rhombohedral Ba2NiPd (space group R3m)
functional: r2SCAN+rVV10
spectral position of the reflectivity minimum: 510 nm
reflectance at the dip: 42 %

AgNbSe2 (space group P63/mmc)
functional: DFT-r2SCAN
spectral position of the reflectivity minimum: 520 nm
reflectance at the dip: 28 %

tetragonal SrLa2Ni2 (space group P4/mbm)
functional: DFT-r2SCAN
spectral position of the reflectivity minimum: 440 nm
reflectance at the dip: 53 %

orthorhombic BaSr5Ag6 (space group Cmmm)
functional: DFT-r2SCAN
spectral position of the reflectivity minimum: 700 nm
reflectance at the dip: 33 %

orthorhombic Ba2AgSn3 (space group Fmmm)
functional: DFT-r2SCAN
spectral position of the reflectivity minimum: 460 nm
reflectance at the dip: 40 %

hexagonal ScRuP (space group P-62m)
functional: DFT-r2SCAN
spectral position of the reflectivity minimum: 690 nm
reflectance at the dip: 44 %

cubic MgHfCu2 (space group Fm-3m)
functional: DFT-r2SCAN
spectral position of the reflectivity minimum: 500 nm
reflectance at the dip: 37 %

tetragonal YPtAl5 (space group P4/mmm)
functional: DFT-r2SCAN
spectral position of the reflectivity minimum: 420 nm
reflectance at the dip: 48 %